Calculated properties

## cubic Dy2O3, Cr(i)
r2SCAN results
dNN(Cr–O) at q = +5: 1.73 Å
dNN(Cr–O) at q = +4: 1.80 Å
dNN(Cr–O) at q = +3: 2.04 Å
dNN(Cr–O) at q = +1: 2.19 Å